DFT results

| crystal | system | method | remark | lower bound on log10 of the ratio of the uptake rate on H-terminated SiGe to that on SiO₂ at 150 °C | lower bound on log10 of the ratio of the uptake rate on H-terminated SiGe to that on SiO₂ at 250 °C | lower bound on log10 of the ratio of the uptake rate on H-terminated SiGe to that on SiO₂ at 350 °C | upper bound on log₁₀[r_uptake(H-terminated SiGe)/r_uptake(SiO₂)] at T = 150 °C | upper bound on log₁₀[r_uptake(H-terminated SiGe)/r_uptake(SiO₂)] at T = 250 °C | upper bound on log₁₀[r_uptake(H-terminated SiGe)/r_uptake(SiO₂)] at T = 350 °C |
|---|---|---|---|---|---|---|---|---|---|
| Si0.5Ge0.5(100)-(2×1), with one H on each dimer atom versus amorphous SiO2 with 4.1 OH per nm² | initial uptake of HfCl4 with no inhibitor, precursor partial pressure 10 Pa | transition-state theory on r²SCAN+rVV10 (no better than guessing on published processes) | this method missed its lab check on sticking probabilities; first steps on ideal surfaces, not a film's selectivity; one patch of a glass that a learned potential made; the limits are for a further step that takes 1 s or no time; the slab has a lower form; this approach missed its lab check on selectivity | -15.5 | -13.2 | -11.5 | -12.9 | -11.3 | -10.1 |